When NH2/β-Si3N4(0001) with 6.0 Cl nm⁻² and 6.0 NH nm⁻² (molecular adsorption, coverage 0.67 nm⁻²) is calculated with r2SCAN+rVV10 (remark: at best metastable, as a reacted form is lower in r2SCAN+rVV10), the net Bader charge of the adsorbate is -0.03 e, the vacuum level shift upon adsorption is -0.25 eV and the magnitude of the net Hirshfeld spin moment on the adsorbate is 0.91 μ_B.
When an unsupported nanowire of diameter 1.57 nm with its axis along [100], made of TiSi2 (Fddd, No. 70) (a shortest and c longest, Ti22Si44 per period, 66 atoms in total, 300 K, current parallel to the wire) is calculated with RPBE on rescaled r2SCAN geometries (remark: not checked against measurements; partly reconstructed from the ideal cut), the ballistic Landauer conductance at μ − EF = -0.2 eV is 12.0 G₀, the ballistic Landauer conductance at μ − EF = -0.1 eV is 11.3 G₀, the ballistic Landauer conductance at μ − EF = +0.1 eV is 9.54 G₀ and the ballistic Landauer conductance at μ − EF = +0.2 eV is 7.50 G₀.
We ran PBEsol ΔSCF on r2SCAN+rVV10 geometries on a C atom (bonded to H, 2 C and Zr; one of 5 alike) of intact adsorbed ZrCp(NMe2)3 on F–Si(100)(2×1) with one Si–F bond per dimer atom (adsorption density 0.85 nm⁻²) (remark: not checked against measurements; at best metastable, as a reacted form is lower) and found that its C 1s ΔBE relative to C bonded to H, 2 C and Zr in gaseous CpZr(NMe2)3 is 0.84 eV.
When a Si dangling bond back-bonded to three O atoms near the Si(001)/SiO2 interface, model 2 (2.6 Å into the amorphous SiO2 from interface 1, total charge 0, reaction: Si• + H2S → Si-SH + H) is calculated with r²SCAN (remark: one path at one site in one model; the bonds that change differ from those named; the released atom ends up bonded, not free; only H's modes are counted; not checked against measurements), the change in forward barrier height due to zero-point energy, for hydrogen is -0.197 eV, the zero-point energy correction to the forward activation energy, with deuterium is -0.139 eV, the ZPE(transition state) − ZPE(final state) for hydrogen is -0.059 eV, the zero-point correction to the reverse barrier with deuterium is -0.042 eV, the ΔE_ZPE (reaction, H) is -0.138 eV and the ZPE(final state) − ZPE(initial state), D isotope is -0.098 eV.
When decohesion between adjacent (110) planes in AlN (F-43m, No. 216) (cleaved between atomic layers 1.54 Å apart, each surface terminated by both Al and N) is calculated with r²SCAN (remark: not checked against measurements), the relaxed work of separation W_sep in the 1×1 surface cell (both surfaces combined) is 5.08 J m⁻², the unrelaxed work of separation (both surfaces combined) is 6.28 J m⁻², the critical cleavage stress σc for rigid separation is 45.8 GPa, the critical opening δc at peak cohesive stress is 0.52 Å and the unrelaxed cleavage energy per broken bond is 2.64 eV.
We ran HISS on Cu on Ti's site in rutile TiO2 (P42/mnm) (net spin 4 μB at charge +1 and 3 μB at charge 0) (remark: the same atoms are lower as another defect; depends on the cell's size; from an extrapolated curve; such values missed their lab check) and found that its Franck–Condon relaxation energy in charge state +1 after a vertical transition from charge state 0 is 1.43 eV and its Huang–Rhys factor in charge state +1, starting from the geometry of charge state 0 is 37.
When Si diffusion along the (11-24)[1-100] symmetric tilt grain boundary in hcp Ru is calculated with r²SCAN (remark: this method missed its lab check), the ΔE for moving the solute from its most stable bulk Ru site to the segregation site (negative = downhill) is -1.17 eV.
When the band of the O-C stretch of CH3 bonded to O (one mode per cell) at the reacting site after the step O-H* + Hf(MeCp)2Me(OMe) → O-Hf(MeCp)Me(OMe)* + MeCpH on OH-terminated α-cristobalite SiO2(101) with 4.9 single Si-OH groups per nm² (lateral cell size 1.6 nm²) is calculated with rev-vdW-DF2 (remark: such values missed their lab check in r2SCAN+rVV10; the product may have lower forms), the band position (harmonic approximation) is 1102 cm⁻¹.
We ran RPBE on RuSi (Pm-3m, No. 221) (under uniaxial strain perpendicular to (100), in-plane lattice parameters fixed) (remark: past the first instability in r2SCAN) and found that its tensile stress (true) at 30% extension is 40.9 GPa, its tensile stress (true) at 33% extension is 41.7 GPa, its tensile stress (true) at 36% extension is 42.2 GPa, its tensile stress (true) at 39% extension is 42.4 GPa, its tensile stress (true) at 42% extension is 42.4 GPa and its tensile stress (true) at 45% extension is 42.1 GPa.
We ran transition-state theory on RPBE on an Y adatom on Ni(100) (remark: the same calculation in r2SCAN+rVV10 missed its lab check on barriers) and found that its single-path hopping rate in the most favorable direction at 25 °C is 6.1e+07 s⁻¹, its single-path hopping rate in the most favorable direction at 100 °C is 4.7e+08 s⁻¹, its single-path hopping rate in the most favorable direction at 250 °C is 4.8e+09 s⁻¹ and its single-path hopping rate in the most favorable direction at 400 °C is 1.7e+10 s⁻¹.
We ran optB88-vdW//rev-vdW-DF2 on SiH2I2 adsorbed on Si-terminated CoSi2(111) precovered with 3.4 acac per nm² (1.49 nm² cell, acac: acetylacetonate) (remark: the same calculation in rev-vdW-DF2 missed its lab check on clean surfaces; the surface itself rearranges; the layer rearranges into a lower form than its reference; the layer has a lower arrangement that the search missed; the clean surface's cell may differ in width) and found that its coverage-induced change in adsorption energy from the clean surface (positive if weaker) is 0.19 eV.
We ran harmonic transition-state theory on RPBE//rev-vdW-DF2 on the reaction Zr(MeCp)(CH3)* → Zr(CH3)* + (MeCp)* on Si-terminated ZrSi2(021) (axes c < a < b) (remark: no saddle was found on the path) and found that its 200 °C forward rate constant, log10(k/s⁻¹) is -2.0, its 300 °C forward rate constant, log10(k/s⁻¹) is 1.1, its 400 °C forward rate constant, log10(k/s⁻¹) is 3.3 and its log10 kb (s⁻¹ per site, unit coverages) at 300 °C is 8.4.